Formula & Symmetry & System & Method & Remark & Formation energy [eV] \\
\hline
Mg$_3$ZnF$_8$ & Immm & $\mathrm{V_{F}}$ (q = 0) (site 2 of 3), pure-element reservoirs, 36-atom supercell & PBE+D3 & doubtful: it includes the strain energy of another functional's geometry & 6.0 \\
WMo$_3$S$_8$ & P$\bar{6}$m2 & $\mathrm{W_{Mo}}$ (q = 0) (site 1 of 2), pure-element reservoirs, 48-atom supercell & optB86b-vdW & doubtful: it includes the strain energy of another functional's geometry & 0.2 \\
Ge3Sn & P-4m2 & neutral Sn interstitial, 32-atom cell, Ge-rich & GGA-PBEsol & doubtful: a label or description may not fit the structure that was computed & 2.4 \\
Te$_{11}$Se & P1 & $\mathrm{O_{i}}$ (q = 0), 36-atom supercell, Te-rich conditions & MACE-MPA-0 (machine-learned potential) & doubtful: it relaxed to a cell whose proportions differ from the given one's by over 8% & -0.8 \\